Computed values

V2H in I41/amd; RPBE; average DOS within approximately ±0.4 eV of the Fermi level 0.714 states/eV per atom
InSc₂Y₃N₆ in #10, uniaxial [100] strain of +1.5%, laterally clamped; HSEsol; computed bandgap energy 1.55 eV
Al₂Au₂SrK in #8; PBE; average volume per atom 25.2 Å³ per atom
Pt₃FeCo₄ in #139, (001) biaxial strain, ε∥ = +3%, ε⊥ = 0; PBEsol; nearest-neighbor distance averaged over all atoms 2.632 Å; shortest Fe–neighbor distance in the first coordination shell 2.632 Å; largest Fe–ligand distance in the first coordination shell 2.703 Å
BaTe₂ (barium ditelluride) in #140, (001) biaxial strain, ε∥ = +2%, ε⊥ = 0; PBEsol (remark: without LO-TO splitting); top zone-centre optical mode 169 cm^-1
SbFeO₂F₂ in #15, at 2 GPa; LDA; maximum atom-resolved spin moment 3.855 Bohr magnetons
ordered Ge₀.₂₅Si₀.₇₅ in #8, uniaxial [100] strain of +1%, laterally clamped; PBEsol; nearest-neighbor distance averaged over all atoms 2.373 Å; shortest Si–neighbor distance in the first coordination shell 2.356 Å; largest Si–ligand distance in the first coordination shell 2.430 Å
Zn₃Hg₃SeTe₅ in #156; Stillinger-Weber (force field); Voigt–Reuss–Hill shear modulus 17.38 GPa; VRH Young's modulus 46.60 GPa; elastic constant C11 72.68 GPa; elastic constant C12 37.92 GPa; elastic constant C13 35.01 GPa; elastic constant C33 77.54 GPa
PbSrTl₂I₆ in #12, (001) in-plane biaxial strain of -3%; r²SCAN; E_strained − E_unstrained 7.605 meV per atom; mean biaxial stress (tension positive) -0.988 GPa
La4CuAlO8 in C2/m, +2.4% biaxial strain in the (010) plane; PBEsol; computed bandgap energy 0.56 eV
RbBr in F-43m; MACE-MPA-0 (machine-learned potential); ΔE relative to the B1 phase 114.3 meV per atom
In2GeSiO7 in Cm, -1.5% biaxial strain in the (001) plane; r²SCAN; average volume per atom 12.3 Å³ per atom
AlScSi2O7 in C2; MACE-MPA-0 (machine-learned potential) (remark: without LO-TO splitting); top zone-centre optical mode 1053 cm^-1
Bi₅SbTe₉, nanosheet, +1% equibiaxial in-plane strain; PBEsol (remark: doubtful); hole conductivity effective mass (directional harmonic mean) 0.973 m0
PbGe₇ in #25; PBE; average DOS within approximately ±0.2 eV of the Fermi level 0.088 states/eV per atom; Voigt–Reuss–Hill shear modulus 34.11 GPa; VRH Young's modulus 83.92 GPa
NaLiB2Br8 in Amm2; HSE06@PBE; computed bandgap energy 5.80 eV
ScAlO₃ (scandium orthoaluminate) in #161, (0001) in-plane biaxial strain of +0.8%; PBEsol; computed Eg (direct) 4.811 eV
ZnSnN₂ (zinc tin nitride) in #160; SevenNet-l3i5 (machine-learned potential); enthalpy of formation 0.10 eV per atom
Pd₂LaAs₂ in #123; PW91; average DOS within approximately ±0.2 eV of the Fermi level 0.367 states/eV per atom
Hg2SeTe in P-4m2; PBE+U; average volume per atom 33.8 Å³ per atom
PdPtFe₆ in #123, shear strain of +2.4% between the [100] and [001] directions; EAM (force field); E_strained − E_unstrained 1.829 meV per atom; shear stress component 1.988 GPa
Al₂In₃Sc₂N₇ in #160, under uniaxial strain of +1% in the [0001] direction; PBEsol; computed bandgap energy 1.57 eV
SnCuAg₂ in #11; PET-OMat-S (machine-learned potential); enthalpy of formation 0.02 eV per atom
LiZnP (lithium zinc phosphide) in #216; revPBE; hole conductivity effective mass (directional harmonic mean) 0.222 m0
NaLaTi₂O₆ (sodium lanthanum titanate) in #121, under uniaxial strain of -0.75% in the [001] direction; SevenNet-0 (machine-learned potential); E_strained − E_unstrained 0.521 meV per atom; applied uniaxial stress (σ > 0 for tension) -1.909 GPa
CdSeO4 in Cmcm; PBE; me* 0.35 m0
InAlO3 in R-3c; HSE06@PBE; computed Eg (direct) 3.708 eV
ordered Hf₀.₅Ti₀.₅GeSi in #22, (010) in-plane biaxial strain of +1.6%; PBEsol; average volume per atom 16.1 Å³ per atom
ordered Sn₀.₅Si₀.₅Se₂ in #5; PBEsol; lattice constant a 5.785 Å; unit-cell edge length b 11.75 Å; unit cell dimension c 10.84 Å; volumetric mass density 4.188 g/cm³; nearest-neighbor distance averaged over all atoms 2.354 Å; ∠(a, c) of the conventional cell 95.35 °
Rh₂CdO₄ spinel, with the lattice vectors of ZnRh₂O₄; PBEsol (remark: doubtful); mean electronic dielectric constant ε∞ 8.824; n_avg (long-wavelength limit, mean over directions) 2.971
ordered Ge₀.₂₅Si₀.₇₅O₂ in #10, (001) biaxial strain, ε∥ = +2%, ε⊥ = 0; HSE06@PBE; computed bandgap energy 4.88 eV
K2AgAlCl6 in Fm-3m, +1.6% biaxial strain in the (001) plane; GLLB-SC; me* 0.36 m0